First-principles data

Q: What does PET-OMat-S (machine-learned potential) give for the trirutile ZnTa2O6(001) surface (9.2 Å thick film)?
A: The surface energy is 1.5 J/m².

Task: estimate the r2SCAN-L result for Zr substituting for Sr in SrCa7 (Fm-3m) (1 in 4).
Answer: density of states within about 0.4 eV of the Fermi level 1.259 states/eV per atom